Computed values

Q: What does MS2 give for v_P^× (next to 2 B) in B3AlP4 [P-4m2] (32-atom cell) (remark: doubtful)?
A: The net magnetic moment of the simulation cell (spin only) is 0.350 μ_B and the highest spin moment of any atom is 0.042 μ_B.

Task: estimate the PBEsol result for YNbO4 [P2/c].
Answer: static dielectric constant 17.2

Q: What does SCAN give for TaW6Mo [R-3m]?
A: The DOS within ~0.4 eV of E_F is 0.360 states/eV per atom.

Task: estimate the LDA result for AuCuSb (010) [Pmm2] (6.3 Å film).
Answer: WF 4.71 eV

Task: estimate the PBE result for Na2PdAs2 (100) [Cmcm] (6.0 Å film).
Answer: γ_surf 0.17 J/m2

Q: What does PBEsol give for Si3Ge3N8 [Pm]?
A: The static dielectric constant is 9.1.

Q: What does PBE give for v_N^× (next to 4 Ti and 2 Zr) in ZrTi3N4 [Cmmm] (32-atom cell)?
A: The DOS within ~0.4 eV of E_F is 0.423 states/eV per atom.

Task: estimate the spline MEAM (force field) result for the (110) surface of W [Im-3m] (9.0 Å film).
Answer: γ_surf 2.92 J/m2
As measured, W (Im-3m) has a mean surface energy of 2.8 J/m² (crystal-vapor).

Q: What does PBEsol give for the (110) surface of half-Heusler NiMnSb [F-43m] (10.3 Å film)?
A: The DOS within ~0.2 eV of E_F is 0.344 states/eV per atom and the highest spin moment of any atom is 3.764 μ_B.

Q: What does PBE give for a (010)-oriented film of TiSi (titanium monosilicide) (about 7 Å thick)?
A: The WF is 3.94 eV.

Task: estimate the PBE+D3 result for v_C^× (next to 4 C) in SiC3 [R3m] (under -0.75% of biaxial strain in the (0001) plane ({111} on the underlying cubic axes), 28-atom cell).
Answer: net magnetic moment of the simulation cell (spin only) 2 μ_B and highest spin moment of any atom 0.497 μ_B

Task: estimate the PBE+D3 result for GeSiO4 (100) [Cmmm] (12.3 Å film).
Answer: computed band gap E_g 2.20 eV

Q: What does PET-OMAD-S (machine-learned potential) give for a neutral Nb-on-In antisite in Nb6AlIn [Pm-3] (32-atom cell, from the pure elements)?
A: The E_f is 0.03 eV.

Q: What does rev-vdW-DF2 give for HfZrO4 (hafnium zirconate) [Pc] (remark: doubtful: it includes the strain energy of another functional's geometry)?
A: The E_form is -3.73 eV/atom.

Q: What does PBE give for Br_S in a sheet of InGaSSe (1 in 9) (remark: doubtful)?
A: The WF is 4.17 eV.

Q: What does r2SCAN+rVV10 give for a sheet of GeH [P-3m1] (2 layers)?
A: The out-of-plane distance between the outermost atoms is 8.826 Å and the mean interlayer distance is 5.016 Å.